Calculated properties

| crystal | case | functional | remark | segregation energy from a substitutional site in bulk Ru (negative if bound) (most stable site) [eV] |
|---|---|---|---|---|
| hcp-Ru STGB (101̄2)[12̄10] with In solute | one solute atom per 0.69 nm² | DFT-PBEsol | the same calculation in r2SCAN missed its lab check | -0.70 |